First-principles data

compound & symmetry & method & result \\
\hline
TiPt₂(0 0 1) & Immm, orthorhombic & r2SCAN & WF 5.03 eV \\
Sr₂Nb₂O₇ & P2₁, monoclinic & r2SCAN & net magnetization 0.00 μB/atom \\